Computed values

PtRuNi2Si2Ge2 (Pm), 1 + 1 superlattice by PBE -> mean nearest-neighbour (NN) distance of silicon for a coordination number of 8 2.550 Å, mean nearest-neighbour (NN) distance of germanium for a coordination number of 8 2.553 Å